First-principles data

## Nb6AlIn (Pm-3, #200)
WC results
remark: doubtful: it includes the strain energy of another functional's geometry
energy of mixing from Nb3Al and Nb3In in the Pm-3n structure: -0.179 meV/atom